Within DFT (r2SCAN), Ca2PdPt2 (space group Immm) is found to have a crystallographic density Dx of 9.18 g/cm^3, an atomisation energy per atom of 4.84 eV/atom and a Fermi-level density of states of 0.363 per eV per atom.